DFT results

r2SCAN run on CH₃ added to a Si dangling bond backed by two N and one O, near the interface between Si₄O₅N₂ and the (001) face of Si, 1.9 Å into the amorphous Si4O5N2 from interface 1 (remark: one site in one model; the site was built around H, so may be tight; a lower structure may be missing; not checked against measurements) finished: BE relative to a free CH₃ radical (positive = bound), charge state 0 initial and final = 3.60 eV, binding energy of CH₃ (positive for bound) referenced to the free CH₃ radical, E_F at the valence-band maximum of Si = 2.91 eV, binding energy (positive if bound) relative to a free CH₃ radical, Fermi level at mid-gap of Si = 3.29 eV, ΔE_b (positive if bound) vs. free •CH₃, E_F = E_c of Si = 3.60 eV